Calculated properties

Cs2PoBr6 (Fm-3m); r2SCAN (remark: without LO-TO splitting); highest Γ-point phonon frequency: 174 cm⁻¹
CaTl2Po4 (I4/mmm); PET-MAD-S 1.6 (machine-learned potential) (remark: without LO-TO splitting); highest Γ-point phonon frequency: 90 cm⁻¹